Formula	Space group	Method	Result
rhombohedral BiFeSc₂O₆	R3	r²SCAN+U	n-type DOS effective mass 24 mₑ; effective density of states at the conduction band edge at 300 K 2.9e+21 per cm³; energy distance to the next-lowest conduction band with the same spin orientation 0.01 eV; hole effective mass 3.3 mₑ; hole density-of-states effective mass 3.4 mₑ; valence band effective density of states N_v at 300 K 1.6e+20 per cm³
Ruddlesden–Popper Li₂SrNb₂O₇	I4/mmm	r²SCAN	n-type DOS effective mass 1.2 mₑ; effective density of states at the conduction band edge at 300 K 3.4e+19 per cm³; energy separation to the next conduction band 0.07 eV; hole effective mass 3.0 mₑ; hole density-of-states effective mass 4.2 mₑ; valence band effective density of states N_v at 300 K 2.2e+20 per cm³
monoclinic K₃Tl₃AgBr₈	C2/m	r²SCAN+rVV10	n-type DOS effective mass 5.9 mₑ; effective density of states at the conduction band edge at 300 K 3.6e+20 per cm³; energy distance to the next-lowest conduction band with the same spin orientation 3.63 eV; hole effective mass 2.0 mₑ; hole density-of-states effective mass 2.0 mₑ; valence band effective density of states N_v at 300 K 7.1e+19 per cm³
Ag2BeSiTe4	I-4	r²SCAN+rVV10	n-type DOS effective mass 0.57 mₑ; effective density of states at the conduction band edge at 300 K 1.1e+19 per cm³; energy separation to the next conduction band 1.21 eV; hole effective mass 0.44 mₑ; hole density-of-states effective mass 0.44 mₑ; valence band effective density of states N_v at 300 K 7.2e+18 per cm³
trigonal W₂MoTe₂Se₄	P3m1	r²SCAN+rVV10	n-type DOS effective mass 1.6 mₑ; effective density of states at the conduction band edge at 300 K 4.9e+19 per cm³; energy separation to the next conduction band 0.25 eV; hole effective mass 0.88 mₑ; hole density-of-states effective mass 1.7 mₑ; valence band effective density of states N_v at 300 K 5.5e+19 per cm³
orthorhombic disodium pentasulfide	Pba2	r²SCAN	n-type DOS effective mass 1.0 mₑ; effective density of states at the conduction band edge at 300 K 2.6e+19 per cm³; energy separation to the next conduction band 0.33 eV; hole effective mass 2.3 mₑ; hole density-of-states effective mass 3.6 mₑ; valence band effective density of states N_v at 300 K 1.7e+20 per cm³
triclinic C₁₀H₁₅As₅Cu₂FeI₂	P1̄	r²SCAN+rVV10	n-type DOS effective mass 8.2 mₑ; effective density of states at the conduction band edge at 300 K 5.9e+20 per cm³; energy separation to the next conduction band 0.01 eV; hole effective mass 24 mₑ; hole density-of-states effective mass 11 mₑ; valence band effective density of states N_v at 300 K 9.4e+20 per cm³
monoclinic stannic sulfite	P2₁/c	r²SCAN	n-type DOS effective mass 1.4 mₑ; effective density of states at the conduction band edge at 300 K 4.3e+19 per cm³; energy separation to the next conduction band 1.30 eV; hole effective mass 2.6 mₑ; hole density-of-states effective mass 2.6 mₑ; valence band effective density of states N_v at 300 K 1.1e+20 per cm³
monoclinic SrBi₄S₇	Cm	r²SCAN+rVV10	n-type DOS effective mass 0.58 mₑ; effective density of states at the conduction band edge at 300 K 1.1e+19 per cm³; energy separation to the next conduction band 0.59 eV; hole effective mass 0.91 mₑ; hole density-of-states effective mass 1.4 mₑ; valence band effective density of states N_v at 300 K 4.1e+19 per cm³
rhombohedral CeIrH₆	R3̄m	r²SCAN	n-type DOS effective mass 35 mₑ; effective density of states at the conduction band edge at 300 K 5.2e+21 per cm³; energy distance to the next-lowest conduction band with the same spin orientation 0.00 eV; E_CBM(opposite spin) − E_CBM 0.64 eV; hole effective mass 12 mₑ; hole density-of-states effective mass 4.5 mₑ
monoclinic Ag₂HgSiSeS₃	Cm	r²SCAN	n-type DOS effective mass 0.19 mₑ; effective density of states at the conduction band edge at 300 K 2e+18 per cm³; energy separation to the next conduction band 2.06 eV; hole effective mass 1.0 mₑ; hole density-of-states effective mass 2.3 mₑ; valence band effective density of states N_v at 300 K 8.7e+19 per cm³
orthorhombic Li₂CuSiS₄	Pmn2₁	r²SCAN	n-type DOS effective mass 8.9 mₑ; effective density of states at the conduction band edge at 300 K 6.6e+20 per cm³; energy distance to the next-lowest conduction band with the same spin orientation 0.00 eV; hole effective mass 1.3 mₑ; hole density-of-states effective mass 2.2 mₑ; valence band effective density of states N_v at 300 K 8.2e+19 per cm³
rhombohedral CoGaO₃	R3̄	r²SCAN+U	n-type DOS effective mass 6.7 mₑ; effective density of states at the conduction band edge at 300 K 4.3e+20 per cm³; energy separation to the next conduction band 0.27 eV; hole effective mass 2.8 mₑ; hole density-of-states effective mass 8.3 mₑ; valence band effective density of states N_v at 300 K 6e+20 per cm³
tetragonal Ag₂TcF₆	P4₂/mnm	r²SCAN	n-type DOS effective mass 2.6 mₑ; effective density of states at the conduction band edge at 300 K 1.1e+20 per cm³; energy distance to the next-lowest conduction band with the same spin orientation 0.10 eV; E_CBM(opposite spin) − E_CBM 0.29 eV; hole effective mass 5.8 mₑ; hole density-of-states effective mass 6.6 mₑ
orthorhombic Rb₄U₃O₁₀	Cmmm	r²SCAN+U	n-type DOS effective mass 28 mₑ; effective density of states at the conduction band edge at 300 K 3.6e+21 per cm³; energy distance to the next-lowest conduction band with the same spin orientation 0.00 eV; E_CBM(opposite spin) − E_CBM 0.03 eV; hole density-of-states effective mass 23 mₑ; valence band effective density of states N_v at 300 K 2.8e+21 per cm³
monoclinic CsTl₂WCl₈	P2/m	r²SCAN+U+rVV10	n-type DOS effective mass 3.8 mₑ; effective density of states at the conduction band edge at 300 K 1.9e+20 per cm³; energy distance to the next-lowest conduction band with the same spin orientation 0.19 eV; hole effective mass 1.1 mₑ; hole density-of-states effective mass 2.3 mₑ; valence band effective density of states N_v at 300 K 9e+19 per cm³
monoclinic La₃Tc₂O₁₀	C2/m	r²SCAN	n-type DOS effective mass 6.0 mₑ; effective density of states at the conduction band edge at 300 K 3.7e+20 per cm³; energy distance to the next-lowest conduction band with the same spin orientation 0.03 eV; hole effective mass 10 mₑ; hole density-of-states effective mass 9.9 mₑ; valence band effective density of states N_v at 300 K 7.9e+20 per cm³
rhombohedral La₂MgVO₆	R3̄	r²SCAN+U	n-type DOS effective mass 8.7 mₑ; effective density of states at the conduction band edge at 300 K 6.5e+20 per cm³; energy distance to the next-lowest conduction band with the same spin orientation 0.00 eV; E_CBM(opposite spin) − E_CBM 0.70 eV; hole effective mass 13 mₑ; hole density-of-states effective mass 15 mₑ
FrLiPo	P4/nmm	r²SCAN+rVV10	n-type DOS effective mass 0.17 mₑ; effective density of states at the conduction band edge at 300 K 1.7e+18 per cm³; energy separation to the next conduction band 0.60 eV; hole effective mass 0.98 mₑ; hole density-of-states effective mass 1.8 mₑ; valence band effective density of states N_v at 300 K 5.9e+19 per cm³
LiBaLaSe3	Cmcm	r²SCAN+rVV10	n-type DOS effective mass 0.55 mₑ; effective density of states at the conduction band edge at 300 K 1e+19 per cm³; energy separation to the next conduction band 0.48 eV; hole effective mass 1.5 mₑ; hole density-of-states effective mass 2.2 mₑ; valence band effective density of states N_v at 300 K 8e+19 per cm³
CeNbO4	I41/a	r²SCAN+U	n-type DOS effective mass 9.7 mₑ; effective density of states at the conduction band edge at 300 K 7.6e+20 per cm³; energy distance to the next-lowest conduction band with the same spin orientation 0.00 eV; E_CBM(opposite spin) − E_CBM 0.10 eV; hole effective mass 21 mₑ; hole density-of-states effective mass 8.6 mₑ
monoclinic NaNi₂(SeO₄)₂(OH)·H₂O	Cm	r²SCAN+U	n-type DOS effective mass 0.58 mₑ; effective density of states at the conduction band edge at 300 K 1.1e+19 per cm³; energy distance to the next-lowest conduction band with the same spin orientation 0.54 eV; hole effective mass 21 mₑ; hole density-of-states effective mass 14 mₑ; valence band effective density of states N_v at 300 K 1.3e+21 per cm³
trigonal Rb₃K(SeO₃)₂	P3̄m1	r²SCAN	n-type DOS effective mass 2.6 mₑ; effective density of states at the conduction band edge at 300 K 1e+20 per cm³; energy separation to the next conduction band 0.49 eV; hole effective mass 7.3 mₑ; hole density-of-states effective mass 6.1 mₑ; valence band effective density of states N_v at 300 K 3.8e+20 per cm³
rhombohedral TlPaCl₆	R3̄	r²SCAN+rVV10	n-type DOS effective mass 40 mₑ; effective density of states at the conduction band edge at 300 K 6.4e+21 per cm³; energy separation to the next conduction band 0.25 eV; hole effective mass 3.5 mₑ; hole density-of-states effective mass 5.5 mₑ; valence band effective density of states N_v at 300 K 3.3e+20 per cm³